According to DFT-r2SCAN, Sn at a Σ = 13 (31-40)[0001] symmetric tilt GB in hexagonal close-packed Ru (substitutional at the most compressed Ru site, one solute per 0.83 nm²) (remark: this method missed its lab check) has an E_seg relative to a substitutional site in bulk Ru (negative if bound) of -0.33 eV.